First-principles data

| crystal | space group | theory | result |
|---|---|---|---|
| SnBeTh | P6₃/mmc, #194 | r²SCAN | average QTAIM atomic volume of Th 25.8 Å3; average QTAIM atomic volume of Be 6.9 Å3; average QTAIM atomic volume of Sn 35.1 Å3 |
| γ-Ca₂GeO₄ | - | r²SCAN | average QTAIM atomic volume of Ca 12.2 Å3; average QTAIM atomic volume of Ge 8.3 Å3; average QTAIM atomic volume of O 17.1 Å3 |
| Mn₂Na₂O₃ | P4₃2₁2, #96 | r²SCAN+U | average QTAIM atomic volume of Na 8.6 Å3; average QTAIM atomic volume of Mn 13.0 Å3; average QTAIM atomic volume of O 17.0 Å3 |
| Au₃Pd₁₂V | P4/mmm, #123 | r²SCAN | average QTAIM atomic volume of V 9.9 Å3; average QTAIM atomic volume of Pd 15.2 Å3; average QTAIM atomic volume of Au 17.2 Å3 |